{"formula": "O point defect in the Al29Ga14In5N48 host", "xc": "VASP (PBEsol, Makov-Payne)", "(+/−) level depth [eV]": -0.232, "U parameter of the defect centre [eV]": 0.541, "Franck-Condon ionization energy [eV]": 0.522}